Computed values

crystal	symmetry	method	result
Ag1 Pd1 Pt1 Ta1	#119	DFT (r2SCAN)	density 15.48 g/cm³; mean distance to the nearest neighbour 2.777 Å; lattice constant a 3.928 Å; lattice constant c 8.209 Å; mean distance from the Ag site to its 12 nearest neighbours 2.819 Å
Se1 Te3 Zn4	#215	DFT (r2SCAN)	density 5.548 g/cm³; mean distance to the nearest neighbour 2.552 Å; lattice constant a 6.004 Å; mean distance from Te to its 4 nearest neighbours 2.634 Å; mean distance from Se to its 4 nearest neighbours 2.504 Å
Co2 Mn9 Pt1	#164	DFT-PBEsol	density 10.46 g/cm³; mean distance to the nearest neighbour 2.389 Å; lattice constant a 4.957 Å; lattice constant c 6.026 Å; mean distance from Co to its 12 nearest neighbours 2.454 Å; mean distance from Pt to its 12 nearest neighbours 2.512 Å
In1 Ni2 Sn1	#123	DFT (r2SCAN)	density 9.522 g/cm³; mean distance to the nearest neighbour 2.709 Å; lattice constant a 4.419 Å; lattice constant c 3.133 Å; mean distance from the Sn site to its 12 nearest neighbours 2.848 Å
Bi1 Br1 Ca4 Te2	#139	hybrid DFT (HSE06)	density 4.508 g/cm³; mean distance to the nearest neighbour 3.146 Å; lattice constant a 6.343 Å; lattice constant c 12.90 Å; mean distance from the Ca site to its 6 nearest neighbours 3.190 Å
C2 N3 Ta2 V3	#187	DFT (r2SCAN)	density 9.889 g/cm³; mean distance to the nearest neighbour 2.123 Å; lattice constant a 2.872 Å; lattice constant c 13.65 Å; mean distance from the V site to its 6 nearest neighbours 2.105 Å
Mg1 S1 Se1 Te2 Zn3	#6	DFT (r2SCAN)	density 4.721 g/cm³; mean distance to the nearest neighbour 2.481 Å; lattice constant a 7.213 Å; lattice constant b 4.162 Å; lattice constant c 7.279 Å; β of the conventional cell 109.2 °
Zn3HgS4	P-43m	hybrid DFT (HSE06)	density 5.107 g/cm³; mean distance to the nearest neighbour 2.384 Å; lattice constant a 5.547 Å; mean distance from Zn to its 4 nearest neighbours 2.363 Å